{"compound": "α-cristobalite SiO2(101) with 4.9 single silanols per nm²", "system": "etch step (*O)2Si(OH)2 + H2O(g) → (*O)Si(OH)3 + *OH (H2O breaking the Si-O back bond, with a neighbouring group of the surface as the proton's relay; once the site has reacted with 1 H2O), 1.63 nm² cell", "method": "r2SCAN+rVV10", "lower limit of the transition-state imaginary vibrational frequency [cm⁻¹]": 712}